Computed values

Task: estimate the r²SCAN result for a complex of Ca on the Hf site and Ta on the Hf site in monoclinic hafnium(IV) oxide (P21/c, monoclinic) (lowest formation energy configuration for each q) (remark: the supercell may bias an open shell's anisotropy; not checked against measurements).
Answer: lowest principal value of the elastic dipole tensor for q = -2, E_F = E_VBM (positive = expansive) 4.7 eV, intermediate principal double-force moment of the defect (elastic dipole, positive = expansive), charge -2, Fermi level at the top of the valence band 6.2 eV and largest principal value of the elastic dipole tensor in charge state -2 with the Fermi level at the VBM (positive for lattice expansion) 15.2 eV

Task: estimate the HSEsol result for Be on C's site next to a vacancy of C in C (Fd-3m) (in its lowest form at each charge).
Answer: lowest principal value of the elastic dipole tensor for q = -2, E_F = E_VBM (positive = expansive) -13.6 eV, intermediate principal double-force moment of the defect (elastic dipole, positive = expansive), charge -2, Fermi level at the top of the valence band 14.0 eV and largest principal value of the elastic dipole tensor in charge state -2 with the Fermi level at the VBM (positive for lattice expansion) 14.0 eV

Q: What does DD-r2SCAN give for a complex of Al on the Si site and As on the Si site in quartz (silicon(IV) oxide) (P3221, trigonal) (lowest formation energy configuration for each q) (remark: not checked against measurements)?
A: The minimum principal component of the elastic dipole tensor for q = 0 (positive = expansive) is -1.1 eV, the second-largest principal component of the elastic dipole tensor for charge state 0 (positive if the defect expands the lattice) is 1.1 eV and the largest principal value of the elastic dipole tensor in charge state 0 (positive for lattice expansion) is 3.0 eV.

Q: What does HSEsol give for a complex of Ga on the Si site and Sc on the Si site in 4H-carborundum (lowest formation energy configuration for each q) (remark: the pair may not be bound; not checked against measurements)?
A: The lowest principal value of the elastic dipole tensor for q = -2, E_F = E_VBM (positive = expansive) is 19.1 eV, the intermediate principal double-force moment of the defect (elastic dipole, positive = expansive), charge -2, Fermi level at the top of the valence band is 20.9 eV and the largest principal value of the elastic dipole tensor in charge state -2 with the Fermi level at the VBM (positive for lattice expansion) is 22.9 eV.

Task: estimate the HSE06 result for a N interstitial in theta-aluminum(III) oxide (in the most stable geometry along its diffusion pathway) (remark: not checked against measurements).
Answer: lowest principal value of the elastic dipole tensor for q = -1, E_F = E_VBM (positive = expansive) 4.5 eV, intermediate principal double-force moment of the defect (elastic dipole, positive = expansive), charge -1, Fermi level at the top of the valence band 9.9 eV and largest principal value of the elastic dipole tensor in charge state -1 with the Fermi level at the VBM (positive for lattice expansion) 21.0 eV

Q: What does r²SCAN give for a Ta interstitial in monoclinic zirconium(IV) oxide (in the most stable geometry along its diffusion pathway) (remark: a rival form or path lies close; the supercell may bias an open shell's anisotropy; not checked against measurements)?
A: The lowest principal value of the elastic dipole tensor for q = +2, E_F = E_VBM (positive = expansive) is 11.0 eV, the intermediate principal double-force moment of the defect (elastic dipole, positive = expansive), charge +2, Fermi level at the top of the valence band is 21.4 eV and the largest principal value of the elastic dipole tensor in charge state +2 with the Fermi level at the VBM (positive for lattice expansion) is 24.1 eV.

Q: What does HSE06 give for a complex of Be on the Ga site and an As vacancy in CuAu-type In0.5Ga0.5As (ordered alloy, lowest-energy configuration for each charge state) (remark: not checked against measurements)?
A: The lowest principal value of the elastic dipole tensor for q = +2, E_F = E_VBM (positive = expansive) is 1.3 eV, the intermediate principal double-force moment of the defect (elastic dipole, positive = expansive), charge +2, Fermi level at the top of the valence band is 3.0 eV and the largest principal value of the elastic dipole tensor in charge state +2 with the Fermi level at the VBM (positive for lattice expansion) is 10.8 eV.

Q: What does HSE06 give for a complex of Ca on the Ga site and Li on the Ga site in monoclinic gallium sesquioxide (lowest formation energy configuration for each q) (remark: the supercell may bias an open shell's anisotropy; not checked against measurements)?
A: The minimum principal component of the elastic dipole tensor for q = 0 (positive = expansive) is 8.3 eV, the second-largest principal component of the elastic dipole tensor for charge state 0 (positive if the defect expands the lattice) is 18.1 eV and the largest principal value of the elastic dipole tensor in charge state 0 (positive for lattice expansion) is 21.0 eV.

Q: What does HSE06 give for a complex of Ca on the Al site and Li on the Al site in wurtzite aluminium nitride (lowest formation energy configuration for each q) (remark: the pair may not be bound; not checked against measurements)?
A: The lowest principal value of the elastic dipole tensor for q = -3, E_F = E_VBM (positive = expansive) is -3.1 eV, the intermediate principal double-force moment of the defect (elastic dipole, positive = expansive), charge -3, Fermi level at the top of the valence band is 36.3 eV and the largest principal value of the elastic dipole tensor in charge state -3 with the Fermi level at the VBM (positive for lattice expansion) is 36.4 eV.

Task: estimate the r²SCAN result for Al on Hf's site next to Ta on Hf's site in HfZrO4 (Pc) (an ordered alloy, in its lowest form at each charge) (remark: the supercell may bias an open shell's anisotropy; not checked against measurements).
Answer: lowest principal value of the elastic dipole tensor for q = +1, E_F = E_VBM (positive = expansive) -12.0 eV, intermediate principal double-force moment of the defect (elastic dipole, positive = expansive), charge +1, Fermi level at the top of the valence band -9.7 eV and largest principal value of the elastic dipole tensor in charge state +1 with the Fermi level at the VBM (positive for lattice expansion) -2.8 eV